With HSE06 on r2SCAN+rVV10 geometries, we obtain for perovskite BaTiO3 with 1 Na for Ba and 1 Nb for Ti in 8 formula units (one quasi-random cell, stress-free) (remark: not checked against measurements) an energy relative to 0.875 perovskite BaTiO3 + 0.125 perovskite NaNbO3 of 34.7 meV per formula unit.